Calculated properties

- IrVO5 (Pnma): r²SCAN+U shear modulus 50 GPa, Young's modulus 128 GPa
- cyclodecasulfur (elemental sulfur) (C2/c, #15): r²SCAN+rVV10 bulk modulus B 12 GPa; vs experiment: S (orthorhombic, Fddd): bulk modulus = 7.7 GPa
- Nb3P(101) surface (I-4, #82): r²SCAN surface energy γ 2.35 J m-2
- Cu2MgSiSe4 (Pmn21): r²SCAN mass per unit volume 4.68 g/cm3, formation energy with respect to competing phases 14 meV atom⁻¹, crystal binding energy relative to isolated atoms 3.68 eV/atom; vs experiment: density = 4.676 g/cm³ (orthorhombic, single crystal, calculated from X-ray cell)
- ScCdIn2(101) surface (P4/mmm, #123): r²SCAN+rVV10 work function 3.97 eV
- HfFeAl(111) surface (Cmcm, #63): r²SCAN surface energy γ 2.29 J m-2
- Na2Cu5Si4O14 (P-1): r²SCAN+U+rVV10 mass per unit volume 4.08 g/cm3, formation energy with respect to competing phases 14 meV atom⁻¹
- BaSrSiO4 (P21/m, #11): r²SCAN volume 15.9 Å³ per atom
- AlSbO3 (R-3, #148): r²SCAN+rVV10 formation energy -2.41 eV/atom
- Tl2MnSnTe4 (I-42m, #121): r²SCAN+rVV10 mass per unit volume 7.07 g/cm3, formation energy with respect to competing phases -9 meV atom⁻¹, crystal binding energy relative to isolated atoms 3.09 eV/atom
- Ni2V8O15 (C2/c, #15): r²SCAN+U volume 9.9 Å³ per atom
- HfCoSi (Pnma, #62): r²SCAN volume 14.3 Å³ per atom